Simulation summary

crystal  system  method  remark  ferroelectric modulation of the electron barrier height (polarisation away from minus towards the electrode) [eV]  eff. screening length [Å]
orthorhombic (Pca2_1) Hf₀.₅Zr₀.₅O₂(001) ferroelectric capacitor with Mo(110) electrodes at zero bias  8 cation planes thick, ordered alloy, bcc Mo strained to fit the film, abrupt single-domain model, polarization counted from cubic fluorite, with Ru in place of the metal of the electrode's first plane at its top interface, at the bottom electrode  r2SCAN+rVV10  this method missed its lab check; an electrode reconstructed; includes any change in the interface's bonding  0.24  0.018